4H-silicon carbide, point defect Ir$_\text{Si}$, Wyckoff 2b, 4 × C at ⟨d⟩ = 1.89 Å, all Δμ = 0 relative to the elements
functional: HSE
remark: a hybrid suits this metal reservoir poorly; not checked against measurements
defect formation energy E^f for a mid-gap Fermi level: 4.56 eV
energetically most favorable charge state, Fermi level halfway between VBM and CBM: 1 e
E$_f$(q = +1, E$_F$ = E$_{VBM}$): 2.99 eV
E$_f$(q = 0, E$_F$ = E$_{VBM}$): 4.76 eV
E$_f$(q = -1, E$_F$ = E$_{VBM}$): 7.08 eV
E$_f$(q = -2, E$_F$ = E$_{VBM}$): 9.85 eV

reaction H2* + F* → HF* + H* on Mo(110) precovered with 8.0 O per nm², slab area 1.12 × 10⁻¹⁴ cm² per cell
functional: optB88-vdW//rev-vdW-DF2
remark: the same calculation in rev-vdW-DF2 missed its lab check on clean surfaces' barriers; it binds differently on the clean surface; the clean surface's value is doubtful
transition-state destabilisation relative to the clean surface, both energies referenced to the gas (positive = less stable): 0.63 eV

a free-standing (110) film of 8 cation layers cut from monoclinic (P21/c) ZrO2, with 1 × (3 O replaced by 2 N) on each face per 39 Å² cell
functional: r2SCAN on r2SCAN+rVV10 geometries
remark: not checked against measurements
specific surface energy (mean of both faces, relative to the crystal and free NH3 and H2O at 0 K): 3.52 J/m²
excess energy over the bulk monoclinic (P21/c) polymorph and free NH$_3$ and H$_2$O molecules at 0 K: 1059.7 meV per cation
energy to replace 3 O of the bare film with 2 N, using NH$_3$ and producing H$_2$O (negative if favored): 4.889 eV
magnitude of the vacuum potential step across the slab: 0.01 eV

amorphous InGaZnO$_4$, In atom (neighbours O at 2.01, 2.11, 2.16 and 2.30 Å; H at 1.75 Å; nearest metal Ga at 3.01 Å; 1.75 Å from the defect) at an O vacancy holding one H (charge -1; as H on metal; the missing O was bonded to 3 In and 1 Zn; nearest metals Zn at 1.6 Å, In at 2.0 Å, In at 2.3 Å, In at 2.5 Å and Ga at 3.6 Å)
functional: r²SCAN
remark: not checked against measurements; a learned potential made the glass; metals trap two of the electrons, and in HSE06 such forms are almost never as stable as charge +1; without the cell's charged background, about 0.2 eV higher per unit of positive charge; with the core hole its sign may differ
ΔE$_B$(In 1s, initial state) with respect to the pristine-film In average: -0.01 eV
change in the atom's initial-state In 1s binding energy on introducing the defect: 0.02 eV

electron-induced ion-pair dissociation of gaseous SnF$_4$(CO) into CO⁺ and SnF$_4$⁻
functional: B2GP-PLYP-D3(BJ)//ωB97X-D3(BJ)
remark: not checked against measurements
thermochemical onset at 0 K: 11.82 eV

hydrogen-transfer step NH$_3$* + Me-amd* → NH$_2$* + HMe-amd* over Ru(0001), HMe-amd: N,N'-dimethylacetamidine, Me-amd: N,N'-dimethylacetamidinate
functional: optB88-vdW//rev-vdW-DF2
remark: not checked against measurements
reaction energy E$_{rxn}$, non-interacting separate adsorbates: 0.23 eV

hydroxylated α-cristobalite SiO$_2$(101) with 4.9 single silanols per nm², reaction Zn-O-H* + Hf(NMe2)4 → Zn-O-Hf(NMe2)3* + HNMe2 (next cycle's ligand exchange; following O-H* + ZnMe2 → O-ZnMe* + CH4 and then O-ZnMe* + H2O → O-Zn(OH)* + CH4; the grafted Zn is bonded to one O and one OH of the surface), slab model with a 1.63 nm² lateral cell
functional: ωB97M-V//r2SCAN+rVV10
remark: r2SCAN+rVV10 missed its lab check on barriers; a barrierless path may exist; a lower path may exist
activation barrier relative to the adsorbed state: 0.57 eV
apparent activation energy (TS relative to the separated reactants): -1.57 eV
E$_a$,rev (from adsorbed products): 1.28 eV
overall energy barrier including desorption (largest rise from any state to a later one): 1.36 eV

rhombohedral BTO [R3m], point defect B$_\text{O}$
functional: HSE
remark: not converged with the cell's size; a charge may not be stable; the carriers may be the host's own; the host's gap is unsure
(2-/3-) charge transition level above the VBM: 3.87 eV
(2-/3-) charge transition level below the CBM: 0.42 eV

CH3C(CH2)N adsorbed on Ni/Si-terminated NiSi(010) (axes b < a < c)
functional: rev-vdW-DF2
remark: this method missed its lab check
ΔE$_f$ (vs. CH$_4$(g), NH$_3$(g), H$_2$(g)): 1.86 eV

interstitial O at the Σ5 (210)[001] symmetric tilt grain boundary in fcc Cu, 30-site bicrystal, 3.6 Å wide at its narrowest, GBs every 12 Å, one O atom per 0.14 nm² of GB, strained along the GB normal at 0 K with lateral lattice constants fixed, ε = 0 at the pristine bicrystal length, positive = tensile
functional: GGA-PBEsol
remark: not fully relaxed; a rearranged structure's, as it has already given way in part
normal stress at 15% strain: 6.8 GPa

F-terminated m-HfO$_2$(-111) (18.3 F nm⁻²), reaction Hf(OCH3)* + F* + CH3OH(g) → Hf(OCH3)2* + HF(g) at a top Hf atom (originally bonded to already come out onto the surface, 6.3 Å from its site, and has 6 F), on a reconstructed surface, cell area 1.31 nm²
functional: HSE06-D3(BJ)//r2SCAN+rVV10
remark: not checked against measurements; includes a rearrangement of the surface; the surface has many rebuilt forms, and lower ones may exist; the surface is metastable, as it has a lower form
reaction energy of the ligand's uptake: 0.15 eV

amorphous In-Zn oxide (In:Zn = 2:1), O atom (bonded to 1 In and 3 Zn; 3.87 Å from the defect) at interstitial H (charge -1; as a hydroxyl; nearest metals Zn at 2.5 Å, Zn at 2.6 Å, In at 2.6 Å, In at 2.6 Å and In at 2.8 Å)
functional: r²SCAN
remark: such values missed their lab check; a learned potential made the glass; it may ionize in a larger cell; metals trap two of the electrons, and in HSE06 such forms are almost never as stable as charge +1; includes a lasting rearrangement of the glass
¹⁷O quadrupolar coupling constant C_Q: -3.08 MHz
electric field gradient asymmetry parameter: 0.15

amorphous HfO2 with 6.7 OH per nm², surface Hf atom (bonded to 6 O, and to O of the adsorbate; 3.0 Å below the adsorbate-free surface's top heavy atom) beside intact adsorbed H2O2, coverage 0.84 per nm²
functional: r2SCAN ΔSCF on r2SCAN+rVV10 geometries
remark: its lab check passed, but had no case like this; one small patch, and a learned potential made the glass; its calibration, in a metal, may not carry over; less sure for a transition metal in a compound
Hf 4f7/2 BE (vs. E$_{vac}$ of the adsorbate-free surface, one-point calibration to experiment): 20.89 eV

the gas-phase dissociative ionization e⁻ + SiH(NH2)2 → Si(NH2)2 + H⁺ + 2 e⁻
functional: ωB97M-V//ωB97X-D3(BJ)
remark: not checked against measurements
thermochemical onset at 0 K: 15.02 eV

CH$_2$ on the bare p(2×2)-reconstructed Si(100) surface with buckled dimers, molecularly adsorbed at 0.85 per nm²
functional: r2SCAN+rVV10
shortest adsorbate–surface C–Si distance: 1.90 Å
largest-magnitude change in C-H bond length on adsorption (signed): 0.011 Å

monoclinic gallium(III) oxide, point defect Au$_\text{Ga}$, 1×10²⁰ defects per cm³ on octahedral gallium sites, each of charge +2, ignoring scattering by free electrons and holes
functional: PBEsol (partly with r2SCAN force constants) + T-matrix and Boltzmann transport
remark: the same calculation in r2SCAN missed its lab check on dopants that give free carriers; the longest shear waves are probably too slow
mean phonon-defect scattering rate at 1 THz (mass perturbation only): 0.38 ns⁻¹